Simulation summary

hydroxylated monoclinic HfO2(001), 7.6 bridging OH groups per square nanometre, recoil ejection of Hf from the surface, kick along the outward normal to the Hf atom, which has 6 Hf-O bonds to the surface and lies 1.70 Å below the highest atom, 1.06 nm² cell at 0 K, one trajectory after a recoil of 12.63 eV, the departing fragment being the kicked atoms with any ligands that hung on them, less any that have broken away / r2SCAN molecular dynamics (remark: may be off, as the trajectory didn't conserve energy well) / rise of the departing fragment (at 14.8 fs) 0.53 Å / rise of the departing fragment (at 31.3 fs) 1.03 Å / rise of the departing fragment (at 50.8 fs) 1.53 Å / rise of the departing fragment (at 73.3 fs) 2.02 Å / rise of the departing fragment (at 103.3 fs) 2.51 Å / rise of the departing fragment (at 145.3 fs) 3.00 Å
a-Si3N4 with NH2 and NH (reconstructed) + 6.9 HF nm⁻², recoil ejection of SiF2(NH2)(NH3) from the surface, kick along the outward normal to the group fragment of 1 Si, 2 F, 2 N and 5 H as a whole, which has 1 Si-N bond to the surface and whose Si lies 1.24 Å below the highest atom, 1.16 nm² cell at 0 K, one trajectory after a recoil of 7.98 eV, the departing fragment being the kicked atoms with any ligands that hung on them, less any that have broken away / r2SCAN molecular dynamics (remark: may be off, as the trajectory didn't conserve energy well; a learned potential made the glass) / rise of the departing fragment (at 13.3 fs) 0.50 Å / rise of the departing fragment (at 29.8 fs) 1.04 Å / rise of the departing fragment (at 49.3 fs) 1.52 Å / rise of the departing fragment (at 79.3 fs) 2.00 Å / rise of the departing fragment (at 147.06 fs) 2.50 Å / rise of the departing fragment (at 243.02 fs) 3.00 Å
fluorinated monoclinic ZrO2(-111), with 18.0 F per nm², recoil ejection of ZrF from the surface, kick along the outward normal to the group ZrF as a whole with ligands that it shared with its neighbours, which has 3 Zr-O, 3 Zr-F and 1 F-Zr bonds to the surface and whose Zr lies 2.30 Å below the highest atom, 1.33 nm² cell at 0 K, one trajectory after a recoil of 17.5 eV, the departing fragment being the kicked atoms with any ligands that hung on them, less any that have broken away / r2SCAN molecular dynamics (remark: may be off, as the trajectory didn't conserve energy well) / rise of the departing fragment (at 9.58 fs) 0.52 Å / rise of the departing fragment (at 20.17 fs) 1.05 Å / rise of the departing fragment (at 31.73 fs) 1.57 Å / rise of the departing fragment (at 43.32 fs) 2.05 Å / rise of the departing fragment (at 56.1 fs) 2.51 Å / rise of the departing fragment (at 73.77 fs) 3.04 Å
amorphous SiO2 carrying 2.1 Me3SiO and 2.1 OH per square nanometre, recoil ejection of Si(OH)2 from the surface, kick along the outward normal to the group Si(OH)2 as a whole, which has 2 Si-O bonds to the surface and whose Si lies 4.83 Å below the highest atom, 1.45 nm² cell at 0 K, one trajectory after a recoil of 17.43 eV, the departing fragment being the kicked atoms with any ligands that hung on them, less any that have broken away / r2SCAN molecular dynamics (remark: may be off, as the trajectory didn't conserve energy well; a learned potential made the glass) / rise of the departing fragment (at 86.69 fs) 3.50 Å / rise of the departing fragment (at 110.51 fs) 4.00 Å / rise of the departing fragment (at 138.64 fs) 4.50 Å / rise of the departing fragment (at 182.37 fs) 5.01 Å / rise of the departing fragment (at 226.12 fs) 5.50 Å / rise of the departing fragment (at 284.26 fs) 6.01 Å
α-Al2O3 (0001) surface after substituting 2 F for O at 5.1 per square nanometre, starting from the bare surface, recoil ejection of AlF from the surface, kick along the outward normal to the group AlF as a whole, which has 2 Al-O and 2 Al-F bonds to the surface and whose Al lies 1.15 Å below the highest atom, 1.37 nm² cell at 0 K, one trajectory after a recoil of 7.644 eV, the departing fragment being the kicked atoms with any ligands that hung on them, less any that have broken away / r2SCAN molecular dynamics (remark: may be off, as the trajectory didn't conserve energy well) / rise of the departing fragment (at 9.29 fs) 0.51 Å / rise of the departing fragment (at 21.17 fs) 1.04 Å / rise of the departing fragment (at 35.74 fs) 1.51 Å / rise of the departing fragment (at 63.8 fs) 2.04 Å / rise of the departing fragment (at 102.75 fs) 2.52 Å / rise of the departing fragment (at 141.75 fs) 3.01 Å
initially clean asymmetric-dimer Si(100)-p(2×2) with Cl added to a coverage of 8.5 × 10¹⁴ atoms/cm², recoil ejection of Cl from the surface, kick along the outward normal to the Cl atom, which has 1 Cl-Si bond to the surface and is outermost, 1.18 nm² cell at 0 K, one trajectory after a recoil of 4.509 eV, the departing fragment being the kicked atoms with any ligands that hung on them, less any that have broken away / r2SCAN molecular dynamics (remark: may be off, as the trajectory didn't conserve energy well) / rise of the departing fragment (at 10.49 fs) 0.50 Å / rise of the departing fragment (at 23.27 fs) 1.03 Å / rise of the departing fragment (at 39.39 fs) 1.53 Å / rise of the departing fragment (at 105.2 fs) 2.02 Å / rise of the departing fragment (at 176.65 fs) 2.52 Å / rise of the departing fragment (at 243.97 fs) 3.03 Å